Calculated properties

Within r²SCAN+rVV10, HfZr2N [Cmc21] (partner: GaN(10-10), face: (0 2 1)) is found to have a work of adhesion to the GaN(10−10) surface from r2SCAN with the rVV10 van der Waals correction of 3.82 J/m^2 and a wetting ratio W_ad/2γ with GaN(10−10) (r²SCAN+rVV10) of 0.79.